Calculated properties

crystal  symmetry  case  functional  remark  result
tetragonal hafnium oxide  -  carbon interstitial  HSE06  -  (+/0) thermodynamic transition level above the valence band edge 4.03 eV; (+/0) thermodynamic transition level below the conduction band edge 2.34 eV
CuInZrSe₃  #63  indium-on-copper antisite  HSE06  further charges may be stable  (2+/+) thermodynamic transition level above the valence band edge 0.79 eV; (2+/+) thermodynamic transition level below the conduction band edge 0.00 eV; (+/0) thermodynamic transition level above the valence band edge 0.79 eV; (+/0) thermodynamic transition level below the conduction band edge 0.00 eV